Calculated properties

1. trigonal HfS₄Se₂Zr₂ (space group P3̄m1): MACE-MPA-0+D3(BJ) (machine-learned potential) (remark: without LO-TO splitting) top zone-centre optical mode 324 cm^-1
2. hexagonal AsAu₂SbSr₂ (space group P6̄m2): MACE-MPA-0 (machine-learned potential) (remark: without LO-TO splitting) top zone-centre optical mode 168 cm^-1
3. monoclinic HgNa₂Se₃SiTe (space group Cm): PET-MAD-S 1.6 (machine-learned potential) (remark: without LO-TO splitting) top zone-centre optical mode 436 cm^-1
4. triclinic C₁₆H₂₀Te₂ (space group P1̄): rVV10 (remark: without LO-TO splitting) top zone-centre optical mode 3127 cm^-1
5. triclinic BiP₄Sb₃Te₄ (space group P1): r2SCAN+D3(BJ) (remark: without LO-TO splitting) top zone-centre optical mode 414 cm^-1
6. AuCuCl6 (space group R-3): SevenNet-l3i5 (machine-learned potential) (remark: without LO-TO splitting) top zone-centre optical mode 274 cm^-1
7. tetragonal In₂La₄O (space group I4/mmm): HSE06 hybrid DFT (remark: without LO-TO splitting) top zone-centre optical mode 332 cm^-1
8. cubic CuInPdTi (space group F4̄3m): PET-OMat-S (machine-learned potential) (remark: without LO-TO splitting) top zone-centre optical mode 191 cm^-1